[SiO2(OH)2]²⁻(aq) + C4H6O6(aq) ⇌ [Si(C4H3O6)(OH)3]²⁻(aq) + H2O, ligand, in any protonation state: L-tartrate | PBE0-D3(BJ)/SMD//B3LYP-D4 with no outer waters (remark: not checked against measurements, and ωB97M-V/SMD's mean absolute error on binding constants is 8.1 log units) | log K at 25 °C 30.4
TiN(100) (clean surface), reaction PhCOOH → C7H5O2* + H* (by O-H scission, with the H going to the surface's N; PhCOOH = benzoic acid), 1.16 nm² supercell | r2SCAN+rVV10 (remark: this method missed its lab check on barriers; a structure isn't fully relaxed; the path was followed in a higher electronic state) | surface reaction barrier starting from the adsorbed state 0.30 eV | transition-state level, with the zero of energy at the separated reactants -1.58 eV
gaseous BaF2, name: barium difluoride | ωB97X-D3(BJ) | harmonic vibrational frequency of mode 1 of 3 (ascending order) 94 1/cm | harmonic vibrational frequency of mode 2 of 3 (ascending order) 424 1/cm | harmonic vibrational frequency of mode 3 of 3 (ascending order) 447 1/cm
lone Ru atom adsorbed on Mo(110) with both in-plane lattice constants expanded by 1.5% | PBEsol (remark: not checked against measurements) | E_d (hopping, easiest direction) 0.728 eV
O + Bi system (two neutral atoms in free space), lowest state found, φ defined by V(r) = (Z_1Z_2e²/4πε_0r)φ(r) | scalar-relativistic r2SCAN (remark: not checked against measurements) | Coulomb screening function at an internuclear distance of 0.2 Å 0.218 | Coulomb screening function at an internuclear distance of 0.25 Å 0.170 | Coulomb screening function at an internuclear distance of 0.3 Å 0.132 | Coulomb screening function at an internuclear distance of 0.35 Å 0.104 | Coulomb screening function at an internuclear distance of 0.4 Å 0.0838 | Coulomb screening function at an internuclear distance of 0.45 Å 0.0682
LaBr(g) + e⁻ → La(g) + Br⁻(g) | CCSD(T)//ωB97X-D3(BJ) (remark: not checked against measurements; includes a large, rough spin-orbit shift; a ground state's spin is unsure; spin-contaminated; an atom's spin-orbit lowering may be too small) | minimum energy thermochemically required for the reaction at 0 K 1.08 eV
amorphous-phase InGaZnO4, Ga atom (bonded to 5 O; to 6 O without the defect; 2.32 Å from the defect) at an O vacancy holding one H (charge +1; as H on metal; the missing O was bonded to 1 In and 3 Ga; nearest metals Ga at 2.0 Å, Ga at 2.3 Å, Ga at 2.4 Å, In at 2.5 Å and Ga at 3.7 Å) | r2SCAN (remark: not checked against measurements; a learned potential made the glass; without the cell's charged background, about 0.2 eV higher per unit of positive charge; with the core hole its sign may differ) | initial-state chemical shift of the Ga 1s binding energy from its mean in the defect-free film 0.29 eV | change in the atom's initial-state Ga 1s binding energy on introducing the defect 0.14 eV
monoclinic (P21/c) ZrO2 with Si on 6.25% of the cation sites, with the dopants filling adjacent cation planes in turn, normal to the polar phase's c axis, stress-free, Zr30Si2O64 cell | r2SCAN (remark: not checked against measurements; the monoclinic phase is strongly distorted) | shortest lattice parameter of the pseudocubic cell 5.140 angstrom | middle pseudocubic lattice parameter 5.158 angstrom | largest of the three pseudocubic cell lengths 5.391 angstrom
otherwise clean Si(001)-(2×1) surface, reaction AsH2* → AsH* + H* (decomposition of an adsorbed fragment; the group's H moves to a surface Si atom that is bonded to its site, and its As atom bonds to a surface Si atom that is bonded to its site) at neighbouring atoms of two dimers in one row (Si-AsH2 and Si-H), 2.36 nm² surface cell | rev-vdW-DF2//r2SCAN+rVV10 (remark: r2SCAN+rVV10 missed its lab check on barriers; a state with two lone dangling bonds may have a lower, spin-polarized form; the reference surface isn't in its lowest form) | energy barrier 0.24 eV | ΔE‡_rev 0.61 eV
nickel atom replacing tellurium in a free-standing 2H-MoTe2 monolayer | r2SCAN+rVV10 (remark: such values missed their lab check) | (1-/2-) charge transition level above the VBM 1.64 eV | (1-/2-) charge transition level below the CBM -0.46 eV | defect level ε(-1/-2) with respect to the vacuum level -3.44 eV
CH3C(CH2)N(ads) → CH3C(CH)N(ads) + H(ads) on CoSi(100) with mixed Co/Si termination | rev-vdW-DF2 (remark: not checked against measurements) | surface reaction energy ΔE, each adsorbate in its own cell 0.10 eV
gas-phase reaction SiF3(iPr-amd) → SiF3 + iPr-amd, iPr-amd: N,N'-diisopropylacetamidinato | CCSD(T)//PBE0-D3(BJ) (remark: not checked against measurements) | bond dissociation enthalpy at 298 K 462.5 kJ mol⁻¹
gas-phase dissociative electron attachment e⁻ + RuCpMe → RuMe + Cp⁻ | r2SCAN-D4//ωB97X-D3(BJ) (remark: not checked against measurements) | minimum energy thermochemically required for the reaction at 0 K 2.10 eV
polar orthorhombic (Pca21) Hf0.5Zr0.5O2 with Al on 12.5% of the cation sites and Nb on 12.5% of the cation sites, 0 GPa, Hf12Zr12Al4Nb4O64 quasirandom supercell, single configuration, single domain, 1-axis on the long axis, 3-axis on the polarization vector as defined from cubic fluorite | PBEsol (remark: not checked against measurements; uncertain, as one strain is very soft) | d31 piezoelectric coefficient -15.0 pm/V | d32 piezoelectric coefficient -1.8 pm/V | d15 piezoelectric coefficient -12.3 pm/V | d24 piezoelectric coefficient 5.7 pm/V
an O vacancy with added H near the interface of amorphous HfO2 on amorphous In3GaZn2O8, 1.2 Å into the amorphous In3GaZn2O8 from interface 1 | HISS (remark: one site in one model; the passivant doesn't stay bonded at the defect; the same calculation in HSE06 missed its lab check) | (+2/+1) charge transition level above the a-In3GaZn2O8 VBM 1.91 eV
clean (-111) surface of monoclinic HfO2, one impact of a neutral 5 eV H atom, incident along the normal, aimed at a point 0.1 Å from the highest Hf atom, on a line that passes 1.69 Å from O at the top and 0.10 Å from Hf 0.9 Å below the top, slab at 0 K | r2SCAN molecular dynamics (remark: not checked against measurements; one trajectory, not a mean) | angle of reflection θ_r of H relative to the normal 15 ° | lab-frame scattering angle of reflected H w.r.t. its incident direction 165 °
zinc-blende gallium(III) arsenide, Ga(As), charge -2, atom: As with 4 Ga at 2.43 to 2.49 Å, 4.0 Å from the defect | r2SCAN ΔSCF (remark: such values missed their lab check; one k-point can split like atoms by about 0.3 eV) | change in arsenic 3d binding energy from its perfect-crystal value -0.56 eV | initial-state contribution to the As 3d core-level shift relative to the perfect crystal -0.54 eV | screening contribution to the As 3d binding-energy shift with respect to the pristine crystal -0.02 eV
N_Se–V_Se complex with both defects in the same Se plane of free-standing monolayer 2H-MoSe2 | rev-vdW-DF2 (remark: such values missed their lab check) | (1+/0) charge transition level above the VBM -0.19 eV | (1+/0) charge transition level below the CBM 1.68 eV | defect level ε(+1/0) with respect to the vacuum level -5.72 eV | (0/1-) charge transition level above the VBM 0.61 eV | (0/1-) charge transition level below the CBM 0.88 eV | defect level ε(0/-1) with respect to the vacuum level -4.92 eV
lanthanum- and gadolinium-doped Pca2_1 ZrO2 with the two dopants on 6.25% and 6.25% of the cation sites respectively and 3.12% of the O sites vacant for charge compensation, 0 GPa, Zr28La2Gd2O62 quasirandom supercell, single configuration, single domain, 1-axis on the long axis, 3-axis on the polarization vector as defined from cubic fluorite | HSE06 (remark: not checked against measurements; the polar phase is strongly distorted) | piezoelectric modulus e31 0.18 C/m2 | piezoelectric modulus e32 -0.69 C/m2 | piezoelectric modulus e15 0.10 C/m2 | piezoelectric modulus e24 0.82 C/m2
wurtzite AlN with O on 6.25% of the anion sites and compensating vacancies on 2.08% of the cation sites, (0001) film at +2% biaxial strain, Al47N45O3 cell | r2SCAN+rVV10 | mass density ρ 3.166 g/cm³ | effective polar-mode frequency perpendicular to the c-axis 647 1/cm | c-axis effective polar phonon wavenumber 569 1/cm
gas-phase silylation Ir(acac)(cod) + Si2H6 → Ir(SiH3)(cod) + SiH3OC(CH3)(CHC(CH3)(O)), acac: acetylacetonate, cod: 1,5-cyclooctadiene | PW6B95-D3(BJ)//ωB97X-D3(BJ) (remark: not checked against measurements; a far lower saddle may exist) | enthalpy of the singlet transition state for step 2 of 2 relative to the separated reactants at 298 K 22.3 kJ mol⁻¹
4H-SiC(11-20) with all other sites capped by H, reaction H(g) + CH3* → CH4(g) (abstraction by a radical) at a surface Si atom, adjacent C-H group, surface supercell of 1.07 nm² | rev-vdW-DF2//r2SCAN+rVV10 (remark: not checked against measurements) | reaction energy ΔE, separated reactants → separated products -1.17 eV
cubic Y2O3 (space group Ia-3), interstitial P | DD-RSH-CAM (remark: a lower state may be missing; this method missed its lab check) | most positive thermodynamically stable charge state 5 e | minimum stable charge q_min -3 e
calcium adatom on a (001)-oriented, Ca/Si-terminated surface of CrB-structure CaSi, ideal truncation of the bulk crystal | PBEsol + transition-state theory with r2SCAN vibrations (remark: the same calculation in r2SCAN missed its lab check on pure metals' adatoms; this ideal face wouldn't be stable in equilibrium) | base-10 logarithm of the defect diffusion coefficient (cm²/s) parallel to [100] at 300 °C -8.0 | log10 of the surface diffusion coefficient for mass transport times layer thickness, δD_s in cm³/s, at 100 °C along [100] for the stoichiometric crystal -26.1 | log10 of the surface diffusion coefficient for mass transport times layer thickness, δD_s in cm³/s, at 300 °C along [100] for the stoichiometric crystal -20.8 | log10 of the surface diffusion coefficient for mass transport times layer thickness, δD_s in cm³/s, at 400 °C along [100] for the stoichiometric crystal -19.3